A neutral vacant Ir site in WMoIr₃Co₃ (P-6m2) (supercell size: 24 atoms, reference: pure elements) was studied in DFT-PBEsol, where its ΔE$_{f}$ equals 3.03 eV.

MoO₁₂RuSr₄Ti₂ (No. 139) was studied in DFT-PBEsol, where its polycrystalline transverse sound velocity equals 4.224 km/s and its θ$_{D}$^el equals 612.6 K.

IrPd$_{5}$ (Amm2) was studied in PET-OMat-S (machine-learned potential), where its θ$_{D}$^el equals 267.0 K.

Within PET-MAD-S 1.6 (machine-learned potential), AuCu$_{2}$Sn$_{3}$ (P$\bar{3}$m1) is found to have a ΔE$_{f}$ of -0.04 eV per atom.